Calculated properties

HSE06 ΔSCF on r2SCAN+rVV10 geometries run on bare MgO(100), surface Mg atom (bonded to 4 O, and to 2 F of the adsorbate; 0.2 Å above the adsorbate-free surface's top heavy atom) beside reacted CF2 (split into CO (with O from the slab, on Mg) and 2 × F (on Mg)), coverage 0.71 per nm² (remark: its lab check passed, but had no case like this; its calibration, in a metal, may not carry over; other products may be lower) finished: Mg 2p3/2 BE (vs. E_vac of the adsorbate-free surface, one-point calibration to experiment) = 53.66 eV
PBEsol ΔSCF on r2SCAN+rVV10 geometries run on amorphous Si₃N₄ surface with 4.3 NH₂ and 4.3 NH groups per nm², Mg atom (bonded to 6 C, and to 2 N of the surface) of intact adsorbed MgCp2, coverage 0.86 per nm² (remark: its lab check passed, but had no case like this; one small patch, and a learned potential made the glass; the surface is metastable, as it has a lower form; partly dissociated, with a bond stretched by over 18%; its calibration, in a metal, may not carry over) finished: Mg 2p3/2 BE (vs. E_vac of the adsorbate-free surface, one-point calibration to experiment) = 54.01 eV
PBEsol ΔSCF on r2SCAN+rVV10 geometries run on amorphous InGaZnO4 with 6.9 OH per nm², Mg atom (bonded to 6 C, and to 2 O of the surface) of intact adsorbed MgCp2, coverage 0.86 per nm² (remark: its lab check passed, but had no case like this; one small patch, and a learned potential made the glass; the surface is metastable, as it has a lower form; partly dissociated, with a bond stretched by over 18%; its calibration, in a metal, may not carry over; a bond of the surface opens) finished: Mg 2p3/2 BE (vs. E_vac of the adsorbate-free surface, one-point calibration to experiment) = 55.07 eV
HSE06 ΔSCF on r2SCAN+rVV10 geometries run on (101)-oriented α-cristobalite SiO₂ with a single-silanol surface concentration of 4.9 × 10¹⁴ cm⁻², Mg atom (in Cl3HfMgO; bonded to O, and to 4 O of the surface) of the adsorbed product of the step Mg-O-H* + HfCl4 → Mg-O-HfCl3* + HCl (earlier: MgCp2 binds at O-H and loses Cp as CpH, then H2O replaces the grafted group's Cp with OH, releasing CpH), coverage 0.61 per nm² (remark: its lab check passed, but had no case like this; its calibration, in a metal, may not carry over; the product may have lower forms) finished: Mg 2p3/2 BE (vs. E_vac of the adsorbate-free surface, one-point calibration to experiment) = 56.64 eV
r2SCAN ΔSCF on r2SCAN+rVV10 geometries run on bare Ru(0001) slab, Mg atom (bonded to 2 C, and to 4 Ru of the surface) of intact adsorbed MgCp2, coverage 0.99 per nm² (remark: its lab check passed, but had no case like this; partly dissociated, with a bond stretched by over 18%; its calibration, in a metal, may not carry over) finished: Mg 2p3/2 core-electron binding energy (CEBE) from EF on a scale anchored to one measured line = 49.74 eV